First-principles data

Hf₃SSe₄Te (P3m1, no. 156)
functional: vdW-DF-cx
DOS near EF (about ±0.4 eV): 0.140 states/eV per atom

InLi₂Ni (F4̄3m, no. 216)
functional: GGA-PBEsol
DOS near EF (about ±0.4 eV): 0.435 states/eV per atom

Al₂C₃Zr₅ (R3̄m, no. 166), N_C center (site 1 of 2), on 1 of 9 sublattice sites
functional: r²SCAN
DOS near EF (about ±0.4 eV): 0.290 states/eV per atom

AgCuMg (Imma, no. 74)
functional: WC
DOS near EF (about ±0.4 eV): 0.380 states/eV per atom

Al₃CoCu₂ (P4/mmm, no. 123), V_Cu⁰ center, supercell of 24 atoms
functional: r²SCAN
DOS near EF (about ±0.4 eV): 0.205 states/eV per atom
electron spin polarization in an energy window around EF: 18.92 %
total spin magnetic moment of the cell: 2.693 μ_B
largest local magnetic moment (spin contribution): 0.882 μ_B

As₂Co₂Sr (I4/mmm, no. 139), V_Co⁰ center, supercell of 25 atoms
functional: GGA-PBEsol
DOS near EF (about ±0.4 eV): 0.733 states/eV per atom
electron spin polarization in an energy window around EF: 9.38 %
total spin magnetic moment of the cell: 3.34 μ_B
largest local magnetic moment (spin contribution): 0.576 μ_B

ordered Cd₀.₅Zn₀.₅O (R3̄m, no. 166)
functional: r²SCAN+SOC
remark: doubtful: the average over energy may be far from the value at the Fermi level itself, and can even change the other way
DOS near EF (about ±0.4 eV): 0.007 states/eV per atom

C₅NbTa₂Ti₂ (R3m, no. 160), Hf_Ta center (site 2 of 2), doped with 25% hafnium
functional: GGA-PBE
DOS near EF (about ±0.4 eV): 0.284 states/eV per atom

ordered Zr₀.₂Ti₀.₈N (R3̄m, no. 166), B_N center (site 1 of 3), doped with 20% boron
functional: GGA-PBE
DOS near EF (about ±0.4 eV): 0.370 states/eV per atom

NbWSe3Te (P3m1), Bi substituting for Te, 11.1% Bi
functional: r²SCAN
DOS near EF (about ±0.4 eV): 0.347 states/eV per atom

AgCu₂Sn (Amm2, no. 38), As_Sn center (site 2 of 2), doped with 25% arsenic
functional: PBE+D2
DOS near EF (about ±0.4 eV): 0.275 states/eV per atom

rock-salt NTi (Fm3̄m, no. 225)
functional: r²SCAN
DOS near EF (about ±0.4 eV): 0.404 states/eV per atom

NiPdSi (P31m, no. 157)
functional: r²SCAN
DOS near EF (about ±0.4 eV): 0.229 states/eV per atom

Si₂Ta (P3₂12, no. 153), Oᵢ⁰ center, supercell of 27 atoms
functional: r²SCAN
DOS near EF (about ±0.4 eV): 0.264 states/eV per atom

CoSi₂ (R3̄m, no. 166), Au_Co center, -1% (111) epitaxial strain, dopant fraction 1/8
functional: LDA (VWN)
DOS near EF (about ±0.4 eV): 0.284 states/eV per atom

NiAs-type AlAs (P63/mmc), (11-20) surface, 3.7 Å film
functional: GGA-PBE
remark: doubtful
DOS near EF (about ±0.4 eV): 0.209 states/eV per atom